Computed values

WMo₂ (Fmmm, No. 69), +2% uniaxial strain along [001] by PET-OMat-S (machine-learned potential) → strain-induced change in total energy 5.875 meV atom⁻¹, uniaxial normal stress (compression negative) 5.882 GPa
Ca₃Mn₂O₇ (Cmcm, No. 63), -2.4% biaxial strain in the (001) plane by GGA-PBEsol (remark: doubtful) → strain-induced change in total energy 14.66 meV atom⁻¹
Si3C5 (P-43m), -2.25% biaxial strain in the (001) plane, other dimensions held by PBE+D3 → strain-induced change in total energy 18.12 meV atom⁻¹, average in-plane normal stress (+ tensile, − compressive) -14.73 GPa
ordered FeGe₁.₅Si₀.₅ (Fmm2, No. 42), +4.5% shear strain between [001] and [010] by PET-OMat-S (machine-learned potential) → strain-induced change in total energy 9.101 meV atom⁻¹, shear stress 4.638 GPa
Ge₂Y₂Te₅ (P-3m1, No. 164), -1.5% biaxial strain in the (0001) plane by LDA → strain-induced change in total energy 3.632 meV atom⁻¹, average in-plane normal stress (+ tensile, − compressive) -1.345 GPa
Y3GaO6 (Cmc21), -0.5% uniaxial strain along [001] by GGA-PBEsol → strain-induced change in total energy 0.293 meV atom⁻¹, uniaxial normal stress (compression negative) -1.294 GPa
ScHfCu₂ (P4/mmm, No. 123), -0.5% uniaxial strain along [100] by MACE-MPA-0 (machine-learned potential) → strain-induced change in total energy 0.124 meV atom⁻¹, uniaxial normal stress (compression negative) -0.460 GPa
CdBr2, sheet, +1.5% biaxial strain in its plane by GGA-PBE → strain-induced change in total energy 1.997 meV atom⁻¹, mean normal membrane stress (tension positive) 0.499 N/m
AlBN₂ (P-4m2, No. 115), +2% biaxial strain in the (100) plane by PBEsol+D3 → strain-induced change in total energy 13.14 meV atom⁻¹, average in-plane normal stress (+ tensile, − compressive) 12.71 GPa
Pb3Ti2SnO9 (Cm), +3% shear strain between [001] and [010] by MACE-MPA-0 (machine-learned potential) → strain-induced change in total energy 2.069 meV atom⁻¹, shear stress 1.722 GPa
Ba2ZrTiO6 (P4/mmm), +2.4% biaxial strain in the (001) plane by GGA-PBE → strain-induced change in total energy 15.06 meV atom⁻¹, average in-plane normal stress (+ tensile, − compressive) 6.826 GPa
Pb₂ZrSnO₆ (I4mm, No. 107), +1% biaxial strain in the (001) plane by MACE-MPA-0 (machine-learned potential) → strain-induced change in total energy 1.955 meV atom⁻¹, average in-plane normal stress (+ tensile, − compressive) 2.128 GPa
Th₂N₂BrCl (P2₁/m, No. 11), +3% biaxial strain in the (001) plane, other dimensions held by GGA-PBEsol → strain-induced change in total energy 18.01 meV atom⁻¹, average in-plane normal stress (+ tensile, − compressive) 4.446 GPa
zinc-blende GaAs (F-43m), +6.75% shear strain between [110] and [001] by Tersoff (force field) → strain-induced change in total energy 12.58 meV atom⁻¹, shear stress 2.641 GPa
ordered Mg₀.₂₅Zn₀.₇₅O (Cm, No. 8), -0.5% uniaxial strain along [001] by rigid-ion Morse (force field) → strain-induced change in total energy 0.088 meV atom⁻¹, uniaxial normal stress (compression negative) -0.484 GPa
GeSc₂Se₂Te₂ (Imm2, No. 44), -3% biaxial strain in the (001) plane, other dimensions held by PET-MAD-S 1.6+D3(BJ) (machine-learned potential) → strain-induced change in total energy 24.78 meV atom⁻¹, average in-plane normal stress (+ tensile, − compressive) -5.479 GPa
Sn₃S₂Se (Immm, No. 71), -3% biaxial strain in the (100) plane, other dimensions held by GGA-PBEsol → strain-induced change in total energy 21.75 meV atom⁻¹, average in-plane normal stress (+ tensile, − compressive) -4.777 GPa
ScInN2 (R-3m), -0.8% uniaxial strain along [0001] by GGA-PBEsol → strain-induced change in total energy 0.810 meV atom⁻¹, uniaxial normal stress (compression negative) -2.529 GPa
LiGaCl₄ (lithium tetrachlorogallate) (C2/m, No. 12), +3% uniaxial strain along [010] by LDA → strain-induced change in total energy 3.154 meV atom⁻¹, uniaxial normal stress (compression negative) 2.028 GPa
BiSbSeTe2, sheet, +1% biaxial strain in its plane by PET-MAD-S 1.6 (machine-learned potential) → strain-induced change in total energy 1.361 meV atom⁻¹, mean normal membrane stress (tension positive) 0.675 N/m
10H-ZnS (P63mc), +3% uniaxial strain along [11-20], other dimensions held by Stillinger-Weber (force field) → strain-induced change in total energy 5.705 meV atom⁻¹, uniaxial normal stress (compression negative) 3.172 GPa
HfSe₂ (hafnium(IV) selenide), nanosheet, +1% biaxial strain in its plane by GGA-PBEsol → strain-induced change in total energy 1.976 meV atom⁻¹, mean normal membrane stress (tension positive) 0.837 N/m
BiSb3Te6 (R3m), -3% biaxial strain in the (0001) plane by LDA → strain-induced change in total energy 13.94 meV atom⁻¹, average in-plane normal stress (+ tensile, − compressive) -2.385 GPa
WMoS₂Se₂ (P-6m2, No. 187), +3% biaxial strain in the (0001) plane by LDA → strain-induced change in total energy 25.47 meV atom⁻¹, average in-plane normal stress (+ tensile, − compressive) 7.364 GPa
HfNiGeSi (Pm, No. 6), -2.4% biaxial strain in the (001) plane by GGA-PBEsol (remark: doubtful) → strain-induced change in total energy 10.92 meV atom⁻¹
TiPt₂PdSi₄ (Pm, No. 6), -4.5% biaxial strain in the (001) plane by PET-OMat-S (machine-learned potential) → strain-induced change in total energy 43.05 meV atom⁻¹, average in-plane normal stress (+ tensile, − compressive) -10.45 GPa
In₃SbP₂ (I-4m2, No. 119), -1% biaxial strain in the (110) plane by LDA (remark: doubtful: it includes the strain energy of another functional's geometry) → strain-induced change in total energy -4.994 meV atom⁻¹
SnGe₇Si₄ (P3m1, No. 156), +3% biaxial strain in the (0001) plane, other dimensions held by BLYP → strain-induced change in total energy 18.23 meV atom⁻¹, average in-plane normal stress (+ tensile, − compressive) 3.597 GPa
anatase TiO2 (I41/amd), -1% biaxial strain in the (110) plane by PET-OMat-S (machine-learned potential) → strain-induced change in total energy 1.528 meV atom⁻¹, average in-plane normal stress (+ tensile, − compressive) -2.096 GPa
Ta₂NbC₃ (C2/m, No. 12), +2.4% uniaxial strain along [001], other dimensions held by PET-OMat-S (machine-learned potential) → strain-induced change in total energy 10.11 meV atom⁻¹, uniaxial normal stress (compression negative) 11.71 GPa
ordered Ga₁.₅Al₀.₅O₃ (R3, No. 146), +2% biaxial strain in the (0001) plane by GFN1-xTB (tight binding) → strain-induced change in total energy 7.492 meV atom⁻¹, average in-plane normal stress (+ tensile, − compressive) 5.659 GPa
ordered Ge₀.₅Si₀.₅O₂ (Cmmm, No. 65), +4.5% shear strain between [010] and [100] by GGA-PBEsol → strain-induced change in total energy 3.766 meV atom⁻¹, shear stress 3.242 GPa